Within DFT-r2SCAN, the (210) facet of Te4 Zr5 (space group I4/m) is found to have a surface energy σ of 0.63 J/m2.

cubic SiGe(110) on tetragonal Ba2ZrO4(001) was studied in r2SCAN+rVV10, where its ideal work of separation (W_sep) equals 0.864 J/m2, its minimum interfacial distance equals 1.63 Å and its dipole potential step across the interface equals 3.12 eV.